{"compound": "orthorhombic Sc₃InAl₂N₆", "space_group": "Amm2", "system": "using the Sc₃GaAl₂N₆ cell parameters", "method": "DFT-LDA", "calculated minimum direct band gap [eV]": 1.625}
{"compound": "α-CsSO2F", "space_group": "Pnma", "system": "-3% biaxial strain in the (001) plane, other dimensions held", "method": "PBE0@PBE", "calculated minimum direct band gap [eV]": 7.003}
{"compound": "tetragonal ordered In₀.₅Al₀.₅P", "space_group": "P4̄m2", "system": "+0.5% [110] uniaxial strain", "method": "GFN1-xTB (tight binding)", "softest optical mode frequency at q = 0 (negative if unstable) [1/cm]": 67.62}
{"compound": "Li2NbBiO6", "space_group": "R3", "system": "-1.5% biaxial strain in the (0001) plane", "method": "DFT (PBEsol)", "conduction-band effective mass [mₑ]": 0.60}
{"compound": "tetragonal ordered Fe₃Ga₀.₅In₀.₅", "space_group": "P4/mmm", "system": "under 10 GPa", "method": "MACE-MPA-0 (machine-learned potential)", "volume [Å^3/atom]": 12.4}
{"compound": "hexagonal InSn", "space_group": "P6₃/mmc", "method": "MACE-MPA-0 (machine-learned potential)", "remark": "doubtful: it relaxed to a cell whose proportions differ from the given one's by over 8%", "volume [Å^3/atom]": 29.7}
{"compound": "Pb3Ti3WO12", "space_group": "R3", "method": "DFT (PBEsol)", "D_calc [g/cm3]": 5.681, "avg. NN distance rNN [angstrom]": 1.895, "unit-cell parameter a [angstrom]": 11.54, "unit-cell edge length c [angstrom]": 8.673, "mean distance between the titanium site and the 4 closest atoms [angstrom]": 1.822}
{"compound": "tetragonal ordered GaP₀.₅As₀.₅", "space_group": "P4̄m2", "method": "GW (G0W0@PBE)", "calculated minimum direct band gap [eV]": 1.812, "observed": "GaP0.5As0.5 (alloy, F-43m): smallest direct gap = 2.04 eV (polycrystal, 1e+17 carriers per cm³, 300 K, electroreflectance)"}
{"compound": "trigonal Ni₂Cu", "space_group": "P3̄m1", "method": "PW91", "magnetization M [μB/atom]": 0.30}
{"compound": "zinc-blende AlP", "method": "r2SCAN meta-GGA", "volume [Å^3/atom]": 20.5}
{"compound": "monoclinic ordered Hf₀.₅Zr₀.₅S₂", "space_group": "C2/m", "system": "(100)-plane biaxial strain: -1%", "method": "PBE+D3(BJ)", "unit-cell parameter a [angstrom]": 13.07, "lattice constant b [angstrom]": 3.581, "unit-cell edge length c [angstrom]": 6.200, "D_calc [g/cm3]": 5.171, "avg. NN distance rNN [angstrom]": 2.532, "d_min(Hf–first shell) [angstrom]": 2.527}
{"compound": "tetragonal GeO₂", "system": "(001)-plane biaxial strain: -1.5%", "method": "DFT (PBE)", "relative change in the (001) interplanar spacing [%]": 0.969}
{"compound": "orthorhombic Al₄P₂BiSb", "space_group": "Pmm2", "system": "uniaxially strained by +2.4% along [010], zero transverse strain", "method": "rSCAN", "calculated minimum direct band gap [eV]": 0.475}
{"compound": "orthorhombic ordered Sn₀.₅Si₀.₅O₂", "space_group": "Cmmm", "method": "GW (G0W0@PBE)", "calculated VBM–CBM gap [eV]": 4.41}
{"compound": "orthorhombic ZrSiO₄", "space_group": "Pmma", "system": "using the TiSiO₄ cell parameters", "method": "DFT (PBE)", "avg. NN distance rNN [angstrom]": 1.670, "mean distance between the zirconium site and the 4 closest atoms [angstrom]": 1.872}
{"compound": "monoclinic Li₂ZrO₃", "system": "(001)-plane biaxial strain: +1.5%", "method": "DFT (PBE)", "conduction-band effective mass [mₑ]": 0.79}